First-principles data

r²SCAN run on Zr2TiRh3 (Immm), (001) surface, 7.3 Å film finished: specific surface energy = 1.64 J/m2
r²SCAN run on KZnP, (11-20) surface slab, about 8 Å thick, with Cs for the outermost K finished: ionization potential (IP) = 3.11 eV